BaCu$_{2}$Si (R$\bar{3}$m); PBEsol; density of electronic states g(E) within roughly 0.4 eV on either side of the Fermi level: 0.458 states/eV per atom
Ca$_{2}$YAu$_{3}$ (Cmmm), neutral antisite gold on the yttrium sublattice (Au$_{Y}$), 24 atoms/cell; MS-B86bl; density of electronic states g(E) within roughly 0.4 eV on either side of the Fermi level: 0.575 states/eV per atom
WCo2Ni (P4/mmm), Ag substituting for Ni, 1 in 8; MS1 (remark: doubtful: the average over energy may be far from the value at the Fermi level itself, and can even change the other way); density of electronic states g(E) within roughly 0.4 eV on either side of the Fermi level: 0.941 states/eV per atom
ZrCu2Zn10 (P-1), Au substituting for Zn (10-fold site), 1 in 20; r2SCAN+SOC; density of electronic states g(E) within roughly 0.4 eV on either side of the Fermi level: 0.294 states/eV per atom
Mg4Bi3 (I-43d), Ag substituting for Mg, 12.5% Ag; BLYP; density of electronic states g(E) within roughly 0.4 eV on either side of the Fermi level: 0.521 states/eV per atom
CaMgAgGa (F$\bar{4}$3m), lithium incorporated on the silver sublattice (Li$_{Ag}$), 1 out of 8; r2SCAN+SOC; density of electronic states g(E) within roughly 0.4 eV on either side of the Fermi level: 0.421 states/eV per atom
TaWSSe3 (P-6m2), Bi substituting for Ta, 1 in 6; r2SCAN+rVV10; density of electronic states g(E) within roughly 0.4 eV on either side of the Fermi level: 0.314 states/eV per atom
TaPd$_{2}$ (Immm), iron incorporated on the palladium sublattice (Fe$_{Pd}$), 1 out of 18; PBEsol; density of electronic states g(E) within roughly 0.4 eV on either side of the Fermi level: 0.656 states/eV per atom; spin polarisation of the electronic states near the Fermi level: -10.46 %; M$_{tot}$ per cell: 1.694 μ_B; maximum atom-resolved spin moment: 1.922 μ_B